At the r2SCAN (VASP, relaxed, arrangements: 3) level, Si hopping along Si⁰-Si²⁺-O at a rough Si(001)/SiO2 interface (entry 30: Si-Si 2.35 Å, Si-O-Si 144°) shows an E_f (relative to the atom in c-Si) of 4.22 eV.